First-principles data

## monoclinic Tl$_{3}$HoEr$_{2}$Te$_{6}$ [#12]
r²SCAN+rVV10 results
electron mass (along a): 0.37 m_e
electron mass (along b): 0.38 m_e
electron mass (normal to the ab plane): 3.8 m_e

## tetragonal Ba$_{6}$Zn$_{6}$HfS$_{14}$ [#140]
DFT (r2SCAN) results
electron mass (in the ab plane): 3.1 m_e
electron mass (along c): 0.75 m_e

## hexagonal C$_{6}$O$_{3}$N$_{6}$ [#176]
r²SCAN+rVV10 results
electron mass (in the ab plane): 2.6 m_e
electron mass (along c): 5.3 m_e

## Ca3Ce2ThN6 [C2/m]
DFT (r2SCAN) results
electron mass (along b): 10 m_e
electron mass (at 4° from the normal to the ab plane): 22 m_e
electron mass (at 4° from a): 34 m_e

## NaAgMnBr4 [Imma]
r²SCAN+U+rVV10 results
electron mass (along a): 0.32 m_e
electron mass (along b): 0.34 m_e
electron mass (along c): 0.38 m_e

## monoclinic FrUI$_{6}$ [#5]
r²SCAN+U results
electron mass (along b): 8.3 m_e
electron mass (at 4° from the normal to the ab plane): 16 m_e
electron mass (at 4° from a): 32 m_e

## monoclinic HgRhTeO$_{6}$ [#15]
DFT (r2SCAN) results
electron mass (at 9° from the normal to the bc plane): 1.6 m_e
electron mass (along b): 4.8 m_e
electron mass (at 9° from c): 5.2 m_e

## orthorhombic CsCeCdS$_{3}$ [#63]
r²SCAN+rVV10 results
electron mass (along a): 10 m_e
electron mass (along c): 27 m_e